Q: What does r2SCAN+rVV10 give for BiIn2AlSe6 in No. 15?
A: The m_e* is 0.44 m₀.

Task: estimate the r2SCAN+rVV10 result for MgInAlTe4 in No. 82.
Answer: m_e* 0.47 m₀

Q: What does r2SCAN+U+rVV10 give for Rb2AgCrCl6 in P-3m1?
A: The m_e* is 3.60 m₀.

Q: What does r2SCAN give for Sr6ZnOs2O12 in C2/m?
A: The m_e* is 10.00 m₀.

Q: What does r2SCAN give for Tl2Cr2O7 in No. 2?
A: The m_e* is 4.10 m₀.

Task: estimate the r2SCAN+rVV10 result for C32H40N2S2 in No. 2.
Answer: m_e* 2.10 m₀

Task: estimate the r2SCAN+rVV10 result for Na3Sc2UTe6 in No. 12.
Answer: m_e* 0.63 m₀

Q: What does r2SCAN give for Cs3BSe3O12 in No. 14?
A: The m_e* is 1.10 m₀.

Task: estimate the r2SCAN+rVV10 result for C13H14ClNO2S2 in No. 4.
Answer: m_e* 11.00 m₀

Q: What does r2SCAN give for Na2BaSi2O6 in No. 4?
A: The m_e* is 0.47 m₀.

Task: estimate the r2SCAN result for RaZn2As2 in I4/mmm.
Answer: m_e* 0.25 m₀

Task: estimate the r2SCAN result for SbO(AsO4) in C2/c.
Answer: m_e* 0.45 m₀

Q: What does r2SCAN give for RbNa2H3 in No. 71?
A: The m_e* is 0.78 m₀.

Task: estimate the r2SCAN+rVV10 result for MgGa2S4 in R-3m.
Answer: m_e* 0.24 m₀

Task: estimate the r2SCAN result for Rb2KInF6 in P21/c.
Answer: m_e* 0.59 m₀

Task: estimate the r2SCAN+U result for V(SO4)2 in P1.
Answer: m_e* 16.00 m₀